Within HSE06 hybrid DFT, a (11-20)-oriented surface of trigonal In2AlNP2 in P3m1, #156 (7.7-Å-thick slab) is found to have a computed bandgap energy of 1.63 eV.